[optB88-vdW] B2 MnZn, (001) biaxial strain, ε∥ = +1.6%, ε⊥ = 0: net magnetization = 0.00 μ_B/atom
[GGA-PBEsol] intermetallic Re3Fe3Pt2 (space group Amm2), under uniaxial strain of -4.5% in the [001] direction: computed band gap = 0.00 eV
[PW91] intermetallic LiZrPt2 (space group Fm-3m): cell volume per atom = 16.6 Å^3/atom
[PET-OMat-S (machine-learned potential)] Cr2FeRuN (space group P4/mmm), +1% biaxial strain in the (110) plane: cell volume per atom = 10.9 Å^3/atom
[PET-OMat-S (machine-learned potential)] Hf6CoNi3Si6 (hafnium cobalt nickel silicide) (space group Cm), (001) biaxial strain, ε∥ = +1.5%, ε⊥ = 0: strain energy Es = 8.015 meV/atom, average in-plane stress (tensile positive) = 5.385 GPa
[PW91] ordered Zr0.5Ti0.5O2 (space group P-4m2): cell volume per atom = 10.8 Å^3/atom
[GGA-PBEsol] intermetallic Ni4Au3Ag2Sn3 (space group P-3m1), same cell size and shape as Pd4Au3Ag2Sn3: ⟨dNN⟩ = 2.681 Å, Ni-site bond distance averaged over the first neighbor shell = 2.882 Å
[PW91] Co3NiSi8 (cobalt nickel silicide) (space group R-3m), (0001) biaxial strain, ε∥ = +3%, ε⊥ = 0: DOS near EF (about ±0.4 eV) = 0.322 states/eV per atom